Simulation summary

K2NaCdF6 (No. 87), Al_Cd center, 1 out of 4 | r2SCAN+SOC (remark: doubtful: the average over energy may be far from the value at the Fermi level itself, and can even change the other way) | density of states within about 0.4 eV of the Fermi level 0.475 states/eV per atom
TaW2S6 (No. 8), Va_S⁰ center (site 4 of 6), simulation box of 27 atoms | r2SCAN+D3(BJ)-ATM | density of states within about 0.4 eV of the Fermi level 0.340 states/eV per atom
La4NiGa3 (No. 25), Zr_La center (9-fold site), 1 out of 16 | DFT (PBEsol) | density of states within about 0.4 eV of the Fermi level 0.986 states/eV per atom
Ba2Pd4As3Bi (No. 21), Cu_Pd center (site 2 of 3), 1 out of 12 | r2SCAN meta-GGA | density of states within about 0.4 eV of the Fermi level 0.500 states/eV per atom
MnIr3Al2 (No. 123) | LAK | density of states within about 0.4 eV of the Fermi level 0.277 states/eV per atom | largest spin moment on one atom 3.963 μB
LiCu3MnS4 (No. 215), Cu_Mn⁰ center, simulation box of 36 atoms | r2SCAN meta-GGA (remark: doubtful: the average over energy may be far from the value at the Fermi level itself, and can even change the other way) | density of states within about 0.4 eV of the Fermi level 0.521 states/eV per atom | spin polarisation near the Fermi level 48.89 %
NpCuPO (No. 129), Cu_P⁰ center, simulation box of 32 atoms | vdW-DF2 | density of states within about 0.4 eV of the Fermi level 0.937 states/eV per atom | spin polarisation near the Fermi level 90.40 % | net spin moment of the cell 26 μB | largest spin moment on one atom 3.329 μB
TaNb5Cd4 (Cmmm) | r2SCAN meta-GGA | density of states within about 0.4 eV of the Fermi level 0.597 states/eV per atom | energy of mixing from Ta3Cd2 and Nb3Cd2 in the I4/mmm structure -2.377 meV/atom
Mg6LaSc (No. 123), Va_Mg⁰ center (next to 2 La, 10 Mg and 2 Sc), simulation box of 32 atoms | HSE06 hybrid DFT | density of states within about 0.4 eV of the Fermi level 0.495 states/eV per atom
Ba2NiO4 (No. 139), Va_Ni⁰ center, simulation box of 35 atoms | HSE06 hybrid DFT | density of states within about 0.4 eV of the Fermi level 0.151 states/eV per atom | spin polarisation near the Fermi level -77.87 % | net spin moment of the cell 4 μB | largest spin moment on one atom 0.862 μB
SrZr2Pt2 (No. 139), Zr_i⁰ center, simulation box of 25 atoms | HSE06 hybrid DFT (remark: doubtful: the average over energy may be far from the value at the Fermi level itself, and can even change the other way) | density of states within about 0.4 eV of the Fermi level 0.482 states/eV per atom
Ti3Co2Pd2As4 (No. 6), Va_As⁰ center (next to 3 Co, 1 Pd and 4 Ti), simulation box of 33 atoms | HSE06 hybrid DFT | density of states within about 0.4 eV of the Fermi level 0.237 states/eV per atom | spin polarisation near the Fermi level -28.23 % | net spin moment of the cell 5.101 μB | largest spin moment on one atom 1.832 μB